First-principles data

We ran r²SCAN on oxygen vacancy near the a-Al2O3/a-InGaZn4O7 interface (at a depth of 2.6 Å in amorphous InGaZn4O7 from interface 2, 3-fold coordinated by In) (remark: one site in one model; one charge is only metastable; the glass itself may hold the carrier; the same calculation in HSE06 missed its lab check) and found that its transition level above valence band of amorphous InGaZn4O7 (+1/0) is 1.47 eV.
When oxygen vacancy near the a-HfO2/a-InGaZn4O7 interface (2.7 Å from interface 1 in a-InGaZn4O7, coordinated by 1 Ga and 3 Zn) is calculated with r²SCAN (remark: one site in one model; a metastable level in HSE06; the glass itself may hold the carrier; the same calculation in HSE06 missed its lab check), the transition level above valence band of amorphous InGaZn4O7 (+1/0) is 1.27 eV.